First-principles data

Crystal, Symmetry, System, Method, Remark, Result, measured
Ba2CuOsO6, I4/m, -4.5% biaxial strain in the (001) plane, SevenNet-l3i5 (machine-learned potential), -, volume 14.2 Å³ per atom, -
CoPd7, Fm-3m, -, WC, doubtful: the cell isn't fully relaxed, computed band gap 0.00 eV, -
BiSbTe₂Se₂, Cm, under an applied pressure of 1 GPa, PBEsol, "doubtful: the cells may differ in a second way, such as a distortion that only some of them made, so their differences needn't come from the stated change", lattice constant a 14.70 Å; lattice constant b 4.185 Å; lattice constant c 5.787 Å; density 6.971 g/cm³; mean distance to the nearest neighbour 2.782 Å; shortest distance from Se to its first shell of neighbours 2.679 Å, -
InAu₂Sb (indium gold antimonide), P4/mmm, -, PBEsol, -, volume 22.4 Å³ per atom, -
intermetallic SrMgGa₄, P6̄m2, -, HSE06, -, computed band gap 0.00 eV, -
intermetallic ZrPdAuPb, F4̄3m, -, PBEsol, -, density of states within about 0.2 eV of the Fermi level 0.417 states/eV per atom; mean Fermi velocity 6.592 10⁵ m/s, -
Nb2CSb MAX phase, P63/mmc, -, rev-vdW-DF2, -, volume 16.0 Å³ per atom, -
intermetallic Sc₄Ru₃Pd, Cmmm, -, PET-OMat-S (machine-learned potential), -, formation energy -0.66 eV per atom, -
Hf₃NbC₂Si₂, P6̄m2, -, EV93, -, density of states within about 0.4 eV of the Fermi level 0.388 states/eV per atom, -
tetragonal bismuthyl bromide, P4/nmm, -, r2SCAN+D3(BJ), -, computed smallest direct gap 2.771 eV, "smallest direct gap 3.0 eV (293 K, optical absorption)"
TaPtS₄ (tantalum platinum sulfide), P2/m, under an applied pressure of 2 GPa, LDA (VWN), -, density of states within about 0.2 eV of the Fermi level 0.538 states/eV per atom, -
Au2InBS4, I-4, on the lattice of Ag2InBS4, HSE06, -, computed smallest direct gap 1.334 eV, -